{"compound": "Bi25MnO40", "space_group": "C2", "method": "r²SCAN+U", "electric field gradient (EFG) Vzz at manganese nuclei [×10²¹ V/m²]": 0.186, "asymmetry parameter η of the Mn EFG tensor": 0.66, "absolute value of eQV_zz/h at the manganese nucleus [MHz]": 1.48, "highest-frequency Mn NQR line [MHz]": 0.415}
{"compound": "Na2TlMnF8", "space_group": "C2/m", "method": "r²SCAN+U shifted to the HSE06 gap", "refractive index at 589 nm in a direction 15° from the a axis": 1.45, "index of refraction at 589 nm for light polarized 17° from the c-axis": 1.53, "refractive index at 589 nm for light polarized along b": 1.58}